Simulation summary

| Compound | Space group | Case | Method | Remark | Result |
|---|---|---|---|---|---|
| ZnC4H2O4 | #15 | - | HSE06 hybrid DFT | - | calculated largest gap near EF 4.878 eV; calculated ε(lowest unoccupied) − ε(highest occupied) 4.878 eV |
| W2Rh9Ga | P4/mmm | Zr substituting for W, 1 in 8 | DFT (PBEsol) | - | electronic density of states near the Fermi level (within about 0.4 eV) 0.727 states/eV per atom |
| ScTiGe4 | #38 | - | HSE06 hybrid DFT | doubtful: it includes the strain energy of another functional's geometry | heat of formation -0.51 eV/atom |
| TiTa2Mo(010) slab | #71 | 4.6 Å slab | DFT (PBEsol) | - | electron work function 4.58 eV |
| Sc6SiTe5 | #12 | - | DFT (PBEsol) | - | atomic volume 23.8 Å³ per atom |
| zircon-type scandium orthovanadate(110) slab | #141 | 9.6 Å slab | HSE06 hybrid DFT | - | electron affinity 4.68 eV |
| AgCuZn2(100) slab | #119 | 7.4 Å slab | DFT-LDA | - | electronic density of states near the Fermi level (within about 0.2 eV) 0.291 states/eV per atom |
| HfZn3Al2Ga | #12 | - | HSE06 hybrid DFT | - | calculated VBM–CBM gap 0.00 eV |
| Ti2Nb5Mo | #139 | - | PET-MAD-S 1.6 (machine-learned potential) | - | atomic volume 17.7 Å³ per atom |
| HfTiN2 | P-3m1 | (10-10) surface, 3.6 Å film | DFT (PBEsol) | - | specific surface energy 2.98 J/m^2 |
| Mo2O2Br3Cl5 | #1 | - | rev-vdW-DF2 | doubtful | directional harmonic mean hole mass ⟨1/mh*⟩⁻¹ 1.633 m₀ |
| Mg2GaAl3O8 | #160 | N_O (next to 3 Al and 1 Mg), 1 of 32 replaced | r2SCAN meta-GGA | - | net spin magnetization integrated over the cell 1 Bohr magnetons; largest local magnetic moment (spin contribution) 0.607 Bohr magnetons |
| ordered Mg0.625Zn0.375O | #156 | V_Mg^0 (site 2 of 5), 48 atoms/cell | DFT (PBEsol) | doubtful: the moment doesn't fit the electron count, so bands are partly filled on this k-mesh | net spin magnetization integrated over the cell 1.005 Bohr magnetons; largest local magnetic moment (spin contribution) 0.060 Bohr magnetons |
| V5CoPt4(110) slab | #123 | 7.5 Å slab | DFT (PBEsol) | - | calculated VBM–CBM gap 0.00 eV |
| Mn4CoAl5(110) slab | #123 | 7.8 Å slab | HSE06 hybrid DFT | - | electron work function 4.46 eV |
| In2Ga2AsSb3 | #156 | - | r2SCAN+D3(BJ) | - | heat of formation -0.18 eV/atom |
| NbCo5(100) slab | #65 | 7.1 Å slab | SCAN+rVV10 | doubtful: it includes the strain energy of another functional's geometry | specific surface energy 2.54 J/m^2 |
| Ti5Sb(100) slab | #65 | 12.0 Å slab | DFT-LDA | - | electron work function 3.90 eV |
| MgCd4S2Se3 | #8 | Zn_Cd (site 2 of 4), 1 of 12 replaced | r2SCAN meta-GGA | - | substitutional energy -0.08 eV |
| Co3Pd2 | #156 | Ag_Pd (site 2 of 4), Ag doping level: 25% | PBEsol+DMFT | - | highest long-lived on-site d-electron moment in the paramagnetic (PM) phase 1.701 Bohr magnetons; largest unscreened (instantaneous) d-shell local moment 1.918 Bohr magnetons |
| Ni4Au3In3 | #10 | - | r2SCAN meta-GGA | - | atomic volume 16.6 Å³ per atom |
| Ta2MoZn | P4/mmm | neutral Ta-on-Zn antisite, 32-atom cell, from the pure elements | vdW-DF2 | doubtful: it includes the strain energy of another functional's geometry | ΔEf 0.52 eV |
| NiCu5 | #38 | - | r2SCAN meta-GGA | - | lattice parameter a 4.125 Å; cell length b 2.518 Å; lattice constant c 12.99 Å; density 9.264 g/cm³; nearest-neighbor distance averaged over all atoms 2.490 Å; minimum atomic pair distance r_min 2.480 Å |
| CaF2 | Fm-3m | Zn substituting for Ca, 1 in 8 | DFT-LDA | - | substitutional energy 5.81 eV |
| Sc2Ti2Sn2N(001) slab | #139 | 22.1 Å slab | DFT (PBEsol) | - | specific surface energy 0.77 J/m^2 |
| SnSbAs2 | R3m | Pb substituting for Sn, 1 in 7 | r2SCAN+SOC | - | electronic density of states near the Fermi level (within about 0.4 eV) 0.395 states/eV per atom |
| V5MoFe2 | #139 | - | r2SCAN meta-GGA | - | lattice parameter a 5.866 Å; lattice constant c 5.844 Å |
| Ti2WAgAl8 | #99 | Cd_Al (next to 8 Al and 4 W), 1 of 16 replaced | DFT-LDA | doubtful | net spin magnetization integrated over the cell 0.001 Bohr magnetons |
| TiCr3CuTe8 | R3m | - | AM05 | doubtful: it includes the strain energy of another functional's geometry | heat of formation -0.22 eV/atom |
| IrRhCoCu(11-20) slab | #156 | 4.0 Å slab | HSE06 hybrid DFT | doubtful: it includes the strain energy of another functional's geometry | specific surface energy 2.18 J/m^2 |
| V3SiC(110) slab | #63 | 11.5 Å slab | DFT (PBEsol) | - | electron work function 3.76 eV |
| Y2C3N6 | #12 | Ge_N (site 3 of 3), 1 of 18 replaced | r2SCAN+rVV10 | - | substitutional energy 6.01 eV |